Formula	Case	Theory	Result
c-boron nitride	+2% (110) biaxial strain	GFN1-xTB (tight binding)	hole mass (harmonic mean over directions) 0.779 m_e; energy relative to the unstrained cell 14.18 meV/atom; mean in-plane stress, positive in tension 18.61 GPa
calcite lutetium borate	-	PBEsol	hole mass (harmonic mean over directions) 1.263 m_e; shear modulus (Hill average) 66.10 GPa; Young's modulus (Hill average) 173.7 GPa; elastic constant C11 294.8 GPa; elastic constant C12 126.8 GPa